DFT results

Compound  Symmetry  Functional  σ_abs/V for a small spherical nanoparticle in water at λ = 400–700 nm [μm²/μm³]  σ_abs/V for a small spherical nanoparticle in water at λ = 700–1350 nm [μm²/μm³]
Ni12 Sb3 Sn1  #123  r2SCAN meta-GGA  21  3.1